Li3Ga3N4 (lithium gallium nitride) in I-42m by derived from HSE06, and from the study of doping limits (r2SCAN, against HSE06's band edges) -> width of the Fermi-level window between the doping limits -0.48 eV
Mg30HgZnSe31 (magnesium mercury zinc selenide) in Pm by derived from HSE06, and from the study of doping limits (r2SCAN+rVV10, against HSE06's band edges) -> width of the Fermi-level window between the doping limits 0.61 eV
Zn2Ga2S5 (zinc gallium sulfide) in P1 by derived from HSE06, and from the study of doping limits (r2SCAN, against HSE06's band edges) -> width of the Fermi-level window between the doping limits 0.67 eV
In7AlP8 (indium aluminum phosphide) in F-43m by derived from HSE06, and from the study of doping limits (r2SCAN+rVV10, against HSE06's band edges) -> width of the Fermi-level window between the doping limits 2.46 eV
Cd2TeI2 in I-4m2 by derived from HSE06, and from the study of doping limits (r2SCAN+rVV10, against HSE06's band edges) -> width of the Fermi-level window between the doping limits 1.84 eV
Ga3AsSe3 in Pc by derived from HSE06, and from the study of doping limits (r2SCAN+rVV10, against HSE06's band edges) -> width of the Fermi-level window between the doping limits 1.23 eV
Li4GeSe4 in Pnma by derived from HSE06, and from the study of doping limits (r2SCAN+rVV10, against HSE06's band edges) -> width of the Fermi-level window between the doping limits 1.22 eV
MgLi2SiTe4 in Pc by derived from HSE06, and from the study of doping limits (r2SCAN, against HSE06's band edges) -> width of the Fermi-level window between the doping limits 0.70 eV